Calculated properties

* InGaS2, sheet, two layers, parallel, S over Ga: PBE+D3 theoretical E_g^dir 1.495 eV
* InGaSTe, sheet, two layers, parallel, S over Ga: r2SCAN+D3(BJ)-ATM theoretical E_g^dir 1.439 eV
* ScSbTe3, 2D slab, bilayer, 180° twist, Te above subsurface Te: DFT-LDA (remark: doubtful: the gap is so narrow that the bands may be crossed or inverted) theoretical E_g^dir 0.067 eV
* BiSbSeTe2, 2D slab, bilayer, 180° twist, Te on top of Se: HSE06@PBE theoretical E_g^dir 0.826 eV